Simulation summary

one hydrogen atom at an oxygen vacancy site in a-InGaZnO4 (cooling rate of 3 K/ps), charge -1, with H bonded to Ga at 1.53 Å, and 2.53 Å from the nearest O
functional: r2SCAN
remark: a learned potential made the glass; this method's wavenumbers just missed their lab check
maximum harmonic vibrational wavenumber of H: 2068 1/cm
Bader charge on H: -0.46 e

O vacancy capturing one H in amorphous In-Zn-O (In:Zn = 2:1), charge +1, with H bonded to Zn at 1.76 Å, In at 1.84 Å, and 2.59 Å from the nearest O
functional: r2SCAN
remark: a learned potential made the glass; this method's wavenumbers just missed their lab check
maximum harmonic vibrational wavenumber of H: 1496 1/cm
Bader charge on H: -0.42 e

O vacancy capturing one H in amorphous Ga-Zn-O (Ga:Zn = 5:1), charge +1, with H bonded to Ga at 1.53 Å, and 2.49 Å from the nearest O
functional: r2SCAN
remark: a learned potential made the glass; this method's wavenumbers just missed their lab check
maximum harmonic vibrational wavenumber of H: 2064 1/cm
Bader charge on H: -0.35 e

H interstitial in 1:1:2 (In:Ga:Zn) amorphous In-Ga-Zn oxide, charge -1, with H bonded to Zn at 1.68 Å, Zn at 1.81 Å, and 2.58 Å from the nearest O
functional: r2SCAN
remark: a learned potential made the glass; this method's wavenumbers just missed their lab check
maximum harmonic vibrational wavenumber of H: 1331 1/cm
Bader charge on H: -0.43 e

interstitial H in amorphous Ga-Zn-O with an Ga/Zn atomic ratio of 1/1, charge -1, with H bonded to Zn at 1.58 Å, Zn at 1.68 Å, and 2.50 Å from the nearest O
functional: r2SCAN
remark: a learned potential made the glass; this method's wavenumbers just missed their lab check
maximum harmonic vibrational wavenumber of H: 1796 1/cm
Bader charge on H: -0.39 e

amorphous Ga2O3 containing an H_i defect, charge -1, with H bonded to Ga at 1.54 Å, and 2.32 Å from the nearest O
functional: r2SCAN
remark: a learned potential made the glass; this method's wavenumbers just missed their lab check
maximum harmonic vibrational wavenumber of H: 2039 1/cm
Bader charge on H: -0.36 e

H interstitial in 2:1:2 (In:Ga:Zn) amorphous In-Ga-Zn oxide, charge -1, with H bonded to Zn at 1.59 Å, Zn at 1.87 Å, and 2.72 Å from the nearest O
functional: r2SCAN
remark: a learned potential made the glass; this method's wavenumbers just missed their lab check
maximum harmonic vibrational wavenumber of H: 1649 1/cm
Bader charge on H: -0.40 e

interstitial H in amorphous In-Ga-Zn oxide (In:Ga:Zn = 1:1:4), charge -1, with H bonded to Zn at 1.64 Å, Zn at 1.78 Å, and 2.54 Å from the nearest O
functional: r2SCAN
remark: a learned potential made the glass; this method's wavenumbers just missed their lab check
maximum harmonic vibrational wavenumber of H: 1540 1/cm
Bader charge on H: -0.44 e

interstitial H in amorphous In-Zn-O with an In/Zn atomic ratio of 1/1, charge -1, with H bonded to Zn at 1.70 Å, Zn at 1.83 Å, and 2.60 Å from the nearest O
functional: r2SCAN
remark: a learned potential made the glass; this method's wavenumbers just missed their lab check
maximum harmonic vibrational wavenumber of H: 1305 1/cm
Bader charge on H: -0.45 e

interstitial H in amorphous In-Ga-Zn oxide (In:Ga:Zn = 1:2:1), charge -1, with H bonded to Ga at 1.54 Å, and 2.48 Å from the nearest O
functional: r2SCAN
remark: a learned potential made the glass; this method's wavenumbers just missed their lab check
maximum harmonic vibrational wavenumber of H: 2050 1/cm
Bader charge on H: -0.39 e

interstitial H in amorphous In-Ga-O with an In/Ga atomic ratio of 1/5, charge -1, with H bonded to Ga at 1.52 Å, and 2.16 Å from the nearest O
functional: r2SCAN
remark: a learned potential made the glass; this method's wavenumbers just missed their lab check
maximum harmonic vibrational wavenumber of H: 2134 1/cm
Bader charge on H: -0.39 e

an O vacancy holding one H in amorphous In-Ga-Zn oxide (In:Ga:Zn = 4:2:3), charge -1, with H bonded to In at 1.91 Å, In at 2.23 Å, In at 2.27 Å, and 2.57 Å from the nearest O
functional: r2SCAN
remark: a learned potential made the glass; this method's wavenumbers just missed their lab check
maximum harmonic vibrational wavenumber of H: 1214 1/cm
Bader charge on H: -0.50 e

O vacancy capturing one H in amorphous Ga-Zn-O (Ga:Zn = 2:1), charge -1, with H bonded to Zn at 1.75 Å, Ga at 1.82 Å, Zn at 2.19 Å, and 2.32 Å from the nearest O
functional: r2SCAN
remark: a learned potential made the glass; this method's wavenumbers just missed their lab check
maximum harmonic vibrational wavenumber of H: 1300 1/cm
Bader charge on H: -0.49 e

H interstitial in 2:1:1 (In:Ga:Zn) amorphous In-Ga-Zn oxide, charge -1, with H bonded to In at 1.74 Å, and 2.52 Å from the nearest O
functional: r2SCAN
remark: a learned potential made the glass; this method's wavenumbers just missed their lab check
maximum harmonic vibrational wavenumber of H: 1704 1/cm
Bader charge on H: -0.38 e

H interstitial in 1:4:1 (In:Ga:Zn) amorphous In-Ga-Zn oxide, charge -1, with H bonded to Ga at 1.57 Å, and 2.34 Å from the nearest O
functional: r2SCAN
remark: a learned potential made the glass; this method's wavenumbers just missed their lab check
maximum harmonic vibrational wavenumber of H: 1854 1/cm
Bader charge on H: -0.41 e

H_O (one H on an O site) in amorphous In-Ga-Zn oxide with In:Ga:Zn = 3:1:1, charge +1, with H bonded to In at 1.83 Å, In at 2.09 Å, and 2.42 Å from the nearest O
functional: r2SCAN
remark: a learned potential made the glass; this method's wavenumbers just missed their lab check
maximum harmonic vibrational wavenumber of H: 1427 1/cm
Bader charge on H: -0.41 e